Computed values

Task: estimate the rev-vdW-DF2 result for the reaction Ru(PhEt)(chd)* → Ru(PhEt)* + chd* on Ru(10-15) precovered with 5.9 O per nm² (1.69 nm² cell, PhEt: ethylbenzene, chd: 1,3-cyclohexadiene) (remark: this method missed its lab check on clean surfaces' barriers; a bond is so stretched that an adsorbate may be little more than its pieces; the layer rearranges into a higher form than its reference, and a lower one may exist; the barrier may be far too high, as the path may not begin at the reactant's lowest pose; the search may have missed a lower arrangement of the layer; only an estimate, as no saddle converged).
Answer: activation barrier relative to the adsorbed reactant 0.87 eV

Task: estimate the RPBE//rev-vdW-DF2 result for the reaction Rh(C2H4)2(acac)* → Rh(CH3C(O)CHC(CH2)O)(C2H4)2* + H* on Rh(111) precovered with 15.9 Zn per nm² (1.57 nm² cell, acac: acetylacetonate) (remark: the reactant is unbound in this method, so this means little).
Answer: activation barrier relative to the adsorbed reactant 2.46 eV